{"formula": "(-111) surface of β-ZrF4", "case": "reaction ZrH4* → Zr vacancy + ZrH4(g) at a top Zr atom (originally bonded to 6 F), 1.80 nm² surface cell", "xc": "ωB97M-V//r2SCAN+rVV10", "remark": "not checked against measurements", "desorption energy of the etch product [eV]": 4.10}
{"formula": "six-coordinate site of α-AlF3(01-12)", "case": "reaction Al(CF3COO)* + 2 F* → Al vacancy + AlF2(CF3COO)(g) at a top Al atom (originally bonded to 6 F), 1.92 nm² surface cell", "xc": "HSE06-D3(BJ)//r2SCAN+rVV10", "remark": "not checked against measurements", "desorption energy of the etch product [eV]": 6.07}
{"formula": "F-terminated m-ZrO2(-111) (18.0 F nm⁻²)", "case": "reaction Zr(HCOO)4* → Zr vacancy + Zr(HCOO)4(g) at a top Zr atom (originally bonded to 6 F; already out on the surface, 6.4 Å from its lattice site), on a reconstructed surface, cell area 1.33 nm²", "xc": "ωB97M-V//r2SCAN+rVV10", "remark": "not checked against measurements; the last uptake includes an O atom's return to its site; the surface has many rebuilt forms, and lower ones may exist; the surface is metastable, as it has a lower form", "desorption energy of the etch product [eV]": 4.40}
{"formula": "fluorinated bixbyite In2O3(111), F areal density 3.4 × 10¹⁴ cm⁻²", "case": "reaction In(OH)* + 2 F* → In vacancy + InF2(OH)(g) at a top In atom (originally bonded to 3 O and 3 F), 1.78 nm² surface cell", "xc": "HSE06-D3(BJ)//r2SCAN+rVV10", "remark": "not checked against measurements", "desorption energy of the etch product [eV]": 6.29}